{"formula": "VSi2", "sg": "P6222", "case": "O bound to the Si vacancy, O coordinated by 1 Si and 2 V", "xc": "r2SCAN+rVV10 on rescaled r2SCAN geometries", "remark": "not checked against measurements", "binding energy of interstitial O to the vacancy (positive if they attract, without zero-point energy) [eV]": 2.03, "binding energy of interstitial O to the vacancy (positive if they attract, with zero-point energy from r2SCAN) [eV]": 2.06}
{"formula": "(110) face of GaP, otherwise bare", "case": "reaction C2H5* + H* → C2H6(g) (recombinative desorption) at two bonded surface atoms (Ga-C2H5 and P-H), lateral cell size 1.25 nm²", "xc": "HSE06-D3(BJ)//r2SCAN+rVV10", "remark": "its k-points omit Γ, so the gap may be too wide", "lowest unoccupied level of the slab (after the step, with any gaseous product gone, relative to vacuum) [eV]": -3.69}
{"formula": "aqueous conversion of [Cu(C2H3O2)3(H2O)2]⁻ (square pyramidal, doublet, ligand bound by 3 carboxyl O) to [Cu(C2H3O2)3(H2O)]⁻ (square pyramidal, doublet, ligand bound by 4 carboxyl O)", "case": "balanced by liquid water; ligand, in any protonation state: acetate", "xc": "r2SCAN-D4/SMD//B3LYP-D4 with no outer waters", "remark": "not checked against measurements", "standard Gibbs energy change at 25 °C [kJ/mol]": -1.4}
{"formula": "wurtzite AlN", "sg": "P63mc", "case": "Y on Al's site next to a vacancy of Al, charge -1, spin 1, about Cs symmetry, nucleus: N with 3 Al at 1.86 to 1.88 Å, with the most spin, mean of 2 alike", "xc": "r2SCAN on HSE06 geometries", "quadrupole coupling eQVzz/h of ¹⁴N [MHz]": 4.74, "net spin on the atom (in its Voronoi cell) [electrons]": 0.728}
{"formula": "alpha-Al2O3", "sg": "R-3c", "case": "Mn on Al's site, net spin 3 μB at charge +1 and 4 μB at charge 0", "xc": "hybrid DFT (HSE06)", "remark": "such energies were too low in their lab check", "vertical emission energy if radiative (electron capture at charge +1) [eV]": 3.91, "vertical photoionization energy (electron release from charge 0) [eV]": 6.83, "vertical emission energy if radiative (hole capture at charge 0) [eV]": 1.28, "vertical photoionization energy (hole release from charge +1) [eV]": 4.20}
{"formula": "bare TiO2 rutile (110) surface", "case": "C atom (in C5HF6O2; bonded to 3 F and C; one of 2 alike) of reacted hexafluoroacetylacetone (enol) (split into C5HF6O2 (on Ti) and H (on O)), adsorbate coverage of 0.87 per nm²", "xc": "HSE06 ΔSCF on r2SCAN+rVV10 geometries", "remark": "its lab check passed, but had no case like this; other products may be lower", "core-level C 1s binding energy (from the vacuum level of the adsorbate-free surface, calibrated to one measured line) [eV]": 298.19}
{"formula": "one additional C atom incorporated in an amorphous Ru72B28 matrix", "case": "mean across supercells, quantum tunneling not included", "xc": "r2SCAN + harmonic transition-state theory", "remark": "not checked against measurements; a site's energy may be too low, if the glass itself settled; a most stable site has a host atom moved to another place, and a lower one may have been missed; for H in metallic glasses such barriers are mostly above the measured ones; a learned potential made the glass; may be off by several orders of magnitude", "log10 of the diffusivity in m²/s (25 °C)": -35.5, "log10 of the diffusivity in m²/s (100 °C)": -29.7, "log10 of the diffusivity in m²/s (400 °C)": -19.4}
{"formula": "wurtzite GaN", "sg": "P63mc", "case": "O–vacancy defect pair (ON–VGa), total magnetization (μB): 1 for q = -1, 0 for q = -2", "xc": "HISS + one-dimensional multiphonon theory with HSE06 coupling", "remark": "from an extrapolated curve; other routes probably dominate; such values missed their lab check badly, and real capture can be far faster", "direct multiphonon capture cross-section at 300 K (hole capture at charge -2) [cm²]": 8.7e-21}
{"formula": "O vacancy near the interface of SiO2 on both polar faces of 4H-SiC", "case": "5.6 Å into the amorphous SiO2 from interface 2, the C face, (000-1), of 4H-SiC against SiO2, total charge 0, reaction: Si-Si + H2O → Si-OH + H-Si", "xc": "r2SCAN + transition-state theory with a kT/h prefactor", "remark": "one path at one site in one model; an end point may not be fully relaxed; not checked against measurements", "log10 of the zero-point-corrected forward rate per second (at 125 °C)": -9.0, "log10 of the zero-point-corrected forward rate per second (at 400 °C)": 0.2, "log10 of the zero-point-corrected reverse rate per second (at 125 °C)": -26.2, "log10 of the zero-point-corrected reverse rate per second (at 400 °C)": -10.0}
{"formula": "amorphous ternary oxide containing indium and gallium in a mole ratio of 1 to 1", "case": "Ga atom (bonded to 5 O at 1.88 to 2.27 Å), non-defective cell, melt-quench realization 7", "xc": "HSE06 on r2SCAN geometries", "remark": "such values missed their lab check; a learned potential made the glass", "quadrupole coupling C_Q of ⁷¹Ga [MHz]": -17.8}
{"formula": "amorphous Ta2O5", "case": "reaction Ta-O + H2S → Ta-SH + H-O of one molecule with one Ta-O bond, at one 2.01 Å bond picked for a low transition state, with the attacked Ta bonded to 5 O, and the leaving O to 3 Ta at angles of 100° and 141° to the bond", "xc": "r2SCAN on r2SCAN+rVV10 geometries", "remark": "the same calculation in r2SCAN+rVV10 missed its lab check on reaction energies; a learned potential made the glass; the search is unsure in glasses with a metal; the attacked bond doesn't fully break; the product is barely a minimum", "reaction energy (from the free gas and the empty glass, negative if favourable) [eV]": 1.14}
{"formula": "adsorbate-free rutile-type GeO2(110)", "case": "ordered monolayer of the phosphonic acid C10H6F17O3P (R-PO(OH)2 → RPO3H* + H*, R = 1H,1H,2H,2H-perfluorodecyl, H* on a surface anion)", "xc": "BEEF-vdW on rev-vdW-DF2 geometries", "remark": "this kind of calculation missed its lab check; sensitive to the slab's thickness; at one density or more, a proton has passed between the heads, so the equation gives their average form; at one density or more, protons moved, so the layer isn't quite the equation's product", "packing density with the lowest energy per molecule (out of 2.24, 2.8 and 3.74) [molecules/nm²]": 2.24}